CsNaS [P6₃/mmc, #194]; PET-OMAD-S (machine-learned potential); lowest zone-center optical phonon frequency (negative if imaginary) 42.64 cm⁻¹; direction-averaged lattice contribution to the thermal conductivity at 300 K 0.923 W m-1 K-1; κ_ph(300 K) perpendicular to the c axis 1.083 W m-1 K-1; lattice thermal conductivity in the c direction at 300 K 0.604 W m-1 K-1; lattice thermal conductivity (κ_xx + κ_yy + κ_zz)/3 at 300 K with one isotope per element 0.924 W m-1 K-1
Cd₂ZnS₃ [P3m1, #156]; DFT (r2SCAN); lowest zone-center optical phonon frequency (negative if imaginary) 37.36 cm⁻¹